DFT results

Sc5O7(10-1) surface (space group #12) / r²SCAN / work function Φ: 2.24 eV